Computed values

With harmonic transition-state theory on rev-vdW-DF2, we obtain for the reaction Ru(Cp)* → Ru(cyclo[CCHCHCHCH])* + H* on Ru(10-11) (remark: this method missed its lab check on barriers) a log₁₀ of the forward rate constant k<sub>f</sub> (s⁻¹) at 200 °C of 4.1, a log₁₀ of the forward rate constant k<sub>f</sub> (s⁻¹) at 300 °C of 5.6, a log₁₀ of the forward rate constant k<sub>f</sub> (s⁻¹) at 400 °C of 6.6 and a log10 of the reverse rate constant in s⁻¹ at 300 °C, per site at unit coverages of 3.7.

Calculations on the reaction CuO(Cp)* → Cu(Cp)* + O* on Cu(111) with harmonic transition-state theory on rev-vdW-DF2 (remark: this method missed its lab check on barriers; the saddle has no imaginary mode on a rigid slab) yield a log₁₀ of the forward rate constant k<sub>f</sub> (s⁻¹) at 200 °C of 9.0, a log₁₀ of the forward rate constant k<sub>f</sub> (s⁻¹) at 300 °C of 9.6, a log₁₀ of the forward rate constant k<sub>f</sub> (s⁻¹) at 400 °C of 10.0 and a log10 of the reverse rate constant in s⁻¹ at 300 °C, per site at unit coverages of 10.4.

Calculations on CH<sub>3</sub>Cl* dissociation to CH<sub>3</sub>* + Cl* on the CoSi<sub>2</sub>(110) surface exposing both Co and Si with harmonic transition-state theory on r2SCAN+rVV10//rev-vdW-DF2 (remark: the same calculation in rev-vdW-DF2 missed its lab check on barriers) yield a log₁₀ of the forward rate constant k<sub>f</sub> (s⁻¹) at 200 °C of 3.1, a log₁₀ of the forward rate constant k<sub>f</sub> (s⁻¹) at 300 °C of 4.9, a log₁₀ of the forward rate constant k<sub>f</sub> (s⁻¹) at 400 °C of 6.1, a log10 of the reverse rate constant in s⁻¹ at 300 °C, per site at unit coverages of -7.2 and a log₁₀ of the surface reaction probability per collision from the gas phase at 300 °C of -5.3.

With harmonic transition-state theory on rev-vdW-DF2, we obtain for dissociation of adsorbed SiI<sub>2</sub> into SiI* and I* on Si-terminated t-WSi<sub>2</sub>(112) (tetragonal) (remark: this method missed its lab check on barriers; a pose with a barely broken bond is lower; the saddle is mainly another motion than the bond's breaking) a log₁₀ of the forward rate constant k<sub>f</sub> (s⁻¹) at 200 °C of 11.8, a log₁₀ of the forward rate constant k<sub>f</sub> (s⁻¹) at 300 °C of 11.9 and a log₁₀ of the forward rate constant k<sub>f</sub> (s⁻¹) at 400 °C of 11.9.

Calculations on C<sub>2</sub>H<sub>6</sub>(ads) → 2 CH<sub>3</sub>(ads) on Al<sub>3</sub>Ta(110) with Al termination with harmonic transition-state theory on r2SCAN+rVV10//rev-vdW-DF2 (remark: the same calculation in rev-vdW-DF2 missed its lab check on barriers) yield a log₁₀ of the forward rate constant k<sub>f</sub> (s⁻¹) at 200 °C of -16.3, a log₁₀ of the forward rate constant k<sub>f</sub> (s⁻¹) at 300 °C of -11.4, a log₁₀ of the forward rate constant k<sub>f</sub> (s⁻¹) at 400 °C of -8.0, a log10 of the reverse rate constant in s⁻¹ at 300 °C, per site at unit coverages of -10.6 and a log₁₀ of the surface reaction probability per collision from the gas phase at 300 °C of -23.6.

With harmonic transition-state theory on RPBE//rev-vdW-DF2, we obtain for the reaction Rh(CH2CHCHCH2)(Cp)* → Rh(cyclo[CCHCHCHCH])(CH2CHCHCH2)* + H* on Rh(211) a log₁₀ of the forward rate constant k<sub>f</sub> (s⁻¹) at 200 °C of 7.6, a log₁₀ of the forward rate constant k<sub>f</sub> (s⁻¹) at 300 °C of 8.5, a log₁₀ of the forward rate constant k<sub>f</sub> (s⁻¹) at 400 °C of 9.2, a log10 of the reverse rate constant in s⁻¹ at 300 °C, per site at unit coverages of -1.1 and a log₁₀ of the surface reaction probability per collision from the gas phase at 300 °C of 0.0.

With harmonic transition-state theory on RPBE//rev-vdW-DF2, we obtain for CH<sub>3</sub>C(CH<sub>3</sub>)CH<sub>3</sub>* dissociation to CH<sub>3</sub>C(CH<sub>2</sub>)CH<sub>3</sub>* + H* on the TiN(100) surface exposing both N and Ti (remark: a much lower path may exist) a log₁₀ of the forward rate constant k<sub>f</sub> (s⁻¹) at 200 °C of 3.6, a log₁₀ of the forward rate constant k<sub>f</sub> (s⁻¹) at 300 °C of 5.5, a log₁₀ of the forward rate constant k<sub>f</sub> (s⁻¹) at 400 °C of 6.9 and a log10 of the reverse rate constant in s⁻¹ at 300 °C, per site at unit coverages of 8.6.

With harmonic transition-state theory on RPBE//rev-vdW-DF2, we obtain for SiH<sub>2</sub>Cl<sub>2</sub>(ads) → SiH<sub>2</sub>Cl(ads) + Cl(ads) on Si-terminated NbSi<sub>2</sub>(10-12) a log₁₀ of the forward rate constant k<sub>f</sub> (s⁻¹) at 200 °C of 10.4, a log₁₀ of the forward rate constant k<sub>f</sub> (s⁻¹) at 300 °C of 10.7, a log₁₀ of the forward rate constant k<sub>f</sub> (s⁻¹) at 400 °C of 11.0, a log10 of the reverse rate constant in s⁻¹ at 300 °C, per site at unit coverages of 5.8 and a log₁₀ of the surface reaction probability per collision from the gas phase at 300 °C of -6.1.

With harmonic transition-state theory on optB88-vdW//rev-vdW-DF2, we obtain for adsorbed SiH<sub>4</sub> + adsorbed Br → adsorbed SiH<sub>3</sub> + adsorbed HBr on Si-terminated Mo<sub>3</sub>Si(110) (remark: the same calculation in rev-vdW-DF2 missed its lab check on barriers) a lg(k<sub>f</sub>/s⁻¹) at 200 °C, site-normalised, unit coverages of -1.1, a lg(k<sub>f</sub>/s⁻¹) at 300 °C, site-normalised, unit coverages of 1.4, a lg(k<sub>f</sub>/s⁻¹) at 400 °C, site-normalised, unit coverages of 3.1 and a log10 of the reverse rate constant in s⁻¹ at 300 °C, per site at unit coverages of 10.5.

Calculations on AlH(N(CH<sub>3</sub>)<sub>2</sub>)* → AlH* + N(CH<sub>3</sub>)<sub>2</sub>* on the Mo(110) surface with harmonic transition-state theory on r2SCAN+rVV10//rev-vdW-DF2 (remark: the same calculation in rev-vdW-DF2 missed its lab check on barriers; a bond is so stretched that an adsorbate may be little more than its pieces; the barrier may be far too high, as the path may not begin at the reactant's lowest pose) yield a log₁₀ of the forward rate constant k<sub>f</sub> (s⁻¹) at 200 °C of 6.8, a log₁₀ of the forward rate constant k<sub>f</sub> (s⁻¹) at 300 °C of 7.9 and a log₁₀ of the forward rate constant k<sub>f</sub> (s⁻¹) at 400 °C of 8.7.

Calculations on SiClI<sub>3</sub>* dissociation to SiI<sub>3</sub>* + Cl* on the NiSi(111) surface exposing both Ni and Si with harmonic transition-state theory on r2SCAN+rVV10//rev-vdW-DF2 (remark: the same calculation in rev-vdW-DF2 missed its lab check on barriers; the path may rise further; a lower path, on which other bonds change too, may exist; only an estimate, as no saddle converged) yield a log₁₀ of the forward rate constant k<sub>f</sub> (s⁻¹) at 200 °C of 8.0, a log₁₀ of the forward rate constant k<sub>f</sub> (s⁻¹) at 300 °C of 8.8, a log₁₀ of the forward rate constant k<sub>f</sub> (s⁻¹) at 400 °C of 9.4, a log10 of the reverse rate constant in s⁻¹ at 300 °C, per site at unit coverages of -8.2 and a log₁₀ of the surface reaction probability per collision from the gas phase at 300 °C of -1.9.

Calculations on the reaction Al(CH3)2(Cp)* → Al(CH3)(Cp)* + CH3* on Al/Ir-terminated IrAl(110) with harmonic transition-state theory on r2SCAN+rVV10//rev-vdW-DF2 (remark: the same calculation in rev-vdW-DF2 missed its lab check on barriers; close to its periodic image, so may depend on the cell's size) yield a log₁₀ of the forward rate constant k<sub>f</sub> (s⁻¹) at 200 °C of 10.7, a log₁₀ of the forward rate constant k<sub>f</sub> (s⁻¹) at 300 °C of 11.1, a log₁₀ of the forward rate constant k<sub>f</sub> (s⁻¹) at 400 °C of 11.4, a log10 of the reverse rate constant in s⁻¹ at 300 °C, per site at unit coverages of 7.7 and a log₁₀ of the surface reaction probability per collision from the gas phase at 300 °C of 0.0.

With harmonic transition-state theory on rev-vdW-DF2, we obtain for the reaction Cu(dmap)2* → Cu(CH3N(CH3)CH2CH(CH2)O)(dmap)* + H* on Al-terminated θ-CuAl2(001) precovered with 3.8 CH3 per nm² (1.83 nm² cell, dmap: 1-dimethylamino-2-propoxide) (remark: this method missed its lab check on clean surfaces' barriers; the surface itself rearranges; the layer rearranges into a higher form than its reference, and a lower one may exist; the search may have missed a lower arrangement of the layer; may be too fast, as any rise to the separated fragments isn't counted) a log₁₀ of the forward rate constant k<sub>f</sub> (s⁻¹) at 200 °C of -1.3, a log₁₀ of the forward rate constant k<sub>f</sub> (s⁻¹) at 300 °C of 1.2, a log₁₀ of the forward rate constant k<sub>f</sub> (s⁻¹) at 400 °C of 2.9 and a common logarithm of the reaction probability per surface collision from the gas phase at 300 °C, layer blocking not included of 0.0.

Calculations on the reaction SiH2I* → SiH2* + I* on Si-terminated C49-TiSi2(021) (axes a < c < b) with harmonic transition-state theory on r2SCAN+rVV10//rev-vdW-DF2 (remark: the same calculation in rev-vdW-DF2 missed its lab check on barriers) yield a log₁₀ of the forward rate constant k<sub>f</sub> (s⁻¹) at 200 °C of 8.9, a log₁₀ of the forward rate constant k<sub>f</sub> (s⁻¹) at 300 °C of 9.6, a log₁₀ of the forward rate constant k<sub>f</sub> (s⁻¹) at 400 °C of 10.1 and a log10 of the reverse rate constant in s⁻¹ at 300 °C, per site at unit coverages of 4.0.

Calculations on the reaction CH3C(CH2)OH* → CH3C(CH)OH* + H* on Al/Co-terminated CoAl(110) with harmonic transition-state theory on optB88-vdW//rev-vdW-DF2 (remark: the same calculation in rev-vdW-DF2 missed its lab check on barriers) yield a log₁₀ of the forward rate constant k<sub>f</sub> (s⁻¹) at 200 °C of 11.4, a log₁₀ of the forward rate constant k<sub>f</sub> (s⁻¹) at 300 °C of 11.7, a log₁₀ of the forward rate constant k<sub>f</sub> (s⁻¹) at 400 °C of 12.0, a log10 of the reverse rate constant in s⁻¹ at 300 °C, per site at unit coverages of 7.7 and a log₁₀ of the surface reaction probability per collision from the gas phase at 300 °C of 0.0.

Calculations on the reaction SiCl2N(C(CH3)(NCH3))(CH3)* → SiClN(C(CH3)(NCH3))(CH3)* + Cl* on Si-terminated NiSi2(111) with harmonic transition-state theory on RPBE//rev-vdW-DF2 yield a log₁₀ of the forward rate constant k<sub>f</sub> (s⁻¹) at 200 °C of 7.2, a log₁₀ of the forward rate constant k<sub>f</sub> (s⁻¹) at 300 °C of 8.1, a log₁₀ of the forward rate constant k<sub>f</sub> (s⁻¹) at 400 °C of 8.8 and a log10 of the reverse rate constant in s⁻¹ at 300 °C, per site at unit coverages of 5.6.

With harmonic transition-state theory on optB88-vdW//rev-vdW-DF2, we obtain for F–P bond scission in PF* to give F* and P* on CsCl-structured RuSi(110) with mixed Ru/Si termination (remark: the same calculation in rev-vdW-DF2 missed its lab check on barriers) a log₁₀ of the forward rate constant k<sub>f</sub> (s⁻¹) at 200 °C of 9.9, a log₁₀ of the forward rate constant k<sub>f</sub> (s⁻¹) at 300 °C of 10.4, a log₁₀ of the forward rate constant k<sub>f</sub> (s⁻¹) at 400 °C of 10.8 and a log10 of the reverse rate constant in s⁻¹ at 300 °C, per site at unit coverages of 4.6.

Calculations on the reaction Ru(cyclo[CCHCHCHCH])* → Ru* + cyclo[CCHCHCHCH]* on Al-terminated RuAl(100) with harmonic transition-state theory on r2SCAN+rVV10//rev-vdW-DF2 (remark: the same calculation in rev-vdW-DF2 missed its lab check on barriers; DFT didn't follow the whole path) yield a log₁₀ of the forward rate constant k<sub>f</sub> (s⁻¹) at 200 °C of -3.4, a log₁₀ of the forward rate constant k<sub>f</sub> (s⁻¹) at 300 °C of -0.4, a log₁₀ of the forward rate constant k<sub>f</sub> (s⁻¹) at 400 °C of 1.6 and a log10 of the reverse rate constant in s⁻¹ at 300 °C, per site at unit coverages of 9.1.

Calculations on the reaction Pt(MeCp)(CH2)(CH3)2* → Pt(MeCp)(CH3)2* + CH2* on Pt(111) with harmonic transition-state theory on r2SCAN+rVV10//rev-vdW-DF2 (remark: the same calculation in rev-vdW-DF2 missed its lab check on barriers) yield a log₁₀ of the forward rate constant k<sub>f</sub> (s⁻¹) at 200 °C of 10.8, a log₁₀ of the forward rate constant k<sub>f</sub> (s⁻¹) at 300 °C of 11.2, a log₁₀ of the forward rate constant k<sub>f</sub> (s⁻¹) at 400 °C of 11.4 and a log10 of the reverse rate constant in s⁻¹ at 300 °C, per site at unit coverages of 5.5.

Calculations on CH<sub>2</sub>CNCH<sub>2</sub>(ads) → CH<sub>2</sub>N(ads) + CH<sub>2</sub>C(ads) on mixed-terminated (Al/Rh) RhAl(110) with harmonic transition-state theory on RPBE//rev-vdW-DF2 yield a log₁₀ of the forward rate constant k<sub>f</sub> (s⁻¹) at 200 °C of 2.6, a log₁₀ of the forward rate constant k<sub>f</sub> (s⁻¹) at 300 °C of 4.6, a log₁₀ of the forward rate constant k<sub>f</sub> (s⁻¹) at 400 °C of 5.9 and a log10 of the reverse rate constant in s⁻¹ at 300 °C, per site at unit coverages of 3.8.

Calculations on the reaction SiClI2* → SiClI* + I* on Si-terminated hexagonal MoSi2(10-11) with harmonic transition-state theory on rev-vdW-DF2 (remark: this method missed its lab check on barriers; the surface itself rearranges) yield a log₁₀ of the forward rate constant k<sub>f</sub> (s⁻¹) at 200 °C of 11.9, a log₁₀ of the forward rate constant k<sub>f</sub> (s⁻¹) at 300 °C of 12.1, a log₁₀ of the forward rate constant k<sub>f</sub> (s⁻¹) at 400 °C of 12.2 and a log10 of the reverse rate constant in s⁻¹ at 300 °C, per site at unit coverages of 3.9.

With harmonic transition-state theory on RPBE//rev-vdW-DF2, we obtain for the splitting of surface-bound NH into adsorbed hydrogen and nitrogen atoms on Si-terminated Mo<sub>5</sub>Si<sub>3</sub>(110) a log₁₀ of the forward rate constant k<sub>f</sub> (s⁻¹) at 200 °C of -1.7, a log₁₀ of the forward rate constant k<sub>f</sub> (s⁻¹) at 300 °C of 0.9, a log₁₀ of the forward rate constant k<sub>f</sub> (s⁻¹) at 400 °C of 2.8 and a log10 of the reverse rate constant in s⁻¹ at 300 °C, per site at unit coverages of 1.9.

Calculations on the reaction AlH(CH3)Cl* → AlH(CH3)* + Cl* on Al-terminated γ-TiAl(110) with harmonic transition-state theory on optB88-vdW//rev-vdW-DF2 (remark: the same calculation in rev-vdW-DF2 missed its lab check on barriers) yield a log₁₀ of the forward rate constant k<sub>f</sub> (s⁻¹) at 200 °C of 10.4, a log₁₀ of the forward rate constant k<sub>f</sub> (s⁻¹) at 300 °C of 10.9, a log₁₀ of the forward rate constant k<sub>f</sub> (s⁻¹) at 400 °C of 11.2, a log10 of the reverse rate constant in s⁻¹ at 300 °C, per site at unit coverages of 12.2 and a log₁₀ of the surface reaction probability per collision from the gas phase at 300 °C of 0.0.

With harmonic transition-state theory on r2SCAN+rVV10//rev-vdW-DF2, we obtain for the reaction AlHBr* → AlH* + Br* on Al-terminated Al3Ti(110) (remark: the same calculation in rev-vdW-DF2 missed its lab check on barriers) a log₁₀ of the forward rate constant k<sub>f</sub> (s⁻¹) at 200 °C of 9.9, a log₁₀ of the forward rate constant k<sub>f</sub> (s⁻¹) at 300 °C of 10.4, a log₁₀ of the forward rate constant k<sub>f</sub> (s⁻¹) at 400 °C of 10.8 and a log10 of the reverse rate constant in s⁻¹ at 300 °C, per site at unit coverages of 12.2.

With harmonic transition-state theory on r2SCAN+rVV10//rev-vdW-DF2, we obtain for dissociation of adsorbed CH<sub>3</sub>N(CH<sub>2</sub>)CHCN(CH<sub>2</sub>)CH<sub>3</sub> into adsorbed CH<sub>3</sub>N(CH<sub>2</sub>)CCHN(CH<sub>2</sub>)CH<sub>2</sub> and an adsorbed H atom on Ni-terminated δ-Ni<sub>2</sub>Si(100) (axes b < a < c) (remark: the same calculation in rev-vdW-DF2 missed its lab check on barriers; the barrier may be too low, as DFT didn't follow the whole path) a log₁₀ of the forward rate constant k<sub>f</sub> (s⁻¹) at 200 °C of 2.7, a log₁₀ of the forward rate constant k<sub>f</sub> (s⁻¹) at 300 °C of 4.4, a log₁₀ of the forward rate constant k<sub>f</sub> (s⁻¹) at 400 °C of 5.5 and a log10 of the reverse rate constant in s⁻¹ at 300 °C, per site at unit coverages of 5.8.

With harmonic transition-state theory on r2SCAN+rVV10//rev-vdW-DF2, we obtain for CH<sub>3</sub>CO* → CH<sub>3</sub>C* + O* on Ni(111) (remark: the same calculation in rev-vdW-DF2 missed its lab check on barriers) a log₁₀ of the forward rate constant k<sub>f</sub> (s⁻¹) at 200 °C of 3.8, a log₁₀ of the forward rate constant k<sub>f</sub> (s⁻¹) at 300 °C of 5.3, a log₁₀ of the forward rate constant k<sub>f</sub> (s⁻¹) at 400 °C of 6.4 and a log10 of the reverse rate constant in s⁻¹ at 300 °C, per site at unit coverages of 0.9.

With harmonic transition-state theory on RPBE//rev-vdW-DF2, we obtain for the reaction CoCl2* + SiH3* → CoCl* + SiH3Cl* on Co/Si-terminated CoSi(100) a lg(k<sub>f</sub>/s⁻¹) at 200 °C, site-normalised, unit coverages of 5.3, a lg(k<sub>f</sub>/s⁻¹) at 300 °C, site-normalised, unit coverages of 6.7, a lg(k<sub>f</sub>/s⁻¹) at 400 °C, site-normalised, unit coverages of 7.6 and a log10 of the reverse rate constant in s⁻¹ at 300 °C, per site at unit coverages of 9.2.

With harmonic transition-state theory on optB88-vdW//rev-vdW-DF2, we obtain for the H-loss step HCN* → CN* + H* on the ScSi(010) slab (Sc/Si-terminated, bulk cell edges c < a < b) (remark: the same calculation in rev-vdW-DF2 missed its lab check on barriers; the program warned about an electronic state) a log₁₀ of the forward rate constant k<sub>f</sub> (s⁻¹) at 200 °C of 8.2, a log₁₀ of the forward rate constant k<sub>f</sub> (s⁻¹) at 300 °C of 9.1, a log₁₀ of the forward rate constant k<sub>f</sub> (s⁻¹) at 400 °C of 9.8, a log10 of the reverse rate constant in s⁻¹ at 300 °C, per site at unit coverages of 2.1 and a log₁₀ of the surface reaction probability per collision from the gas phase at 300 °C of 0.0.